formula; system; theory; remark; ΔE_B(Al 2p) relative to the perfect crystal (initial state, mean of 2 atoms 2.7 Å from the defect centre) [eV]; initial-state chemical shift of the aluminum 2p binding energy for one atom 3.7 Å from the centre of the defect, referenced to the perfect lattice [eV]; ΔE_B(Al 2p) relative to the perfect crystal (initial state, mean of 2 atoms 4.0 Å from the defect centre) [eV]; ΔE_B(Al 2p) relative to the perfect crystal (initial state, mean of 2 atoms 4.3 Å from the defect centre) [eV]
AlN; complex of substitutional Hf on the Al site and substitutional Be on the Al site, charge state 0; r²SCAN; such values missed their lab check, which had only other elements; 0.01; 0.13; -0.20; -0.21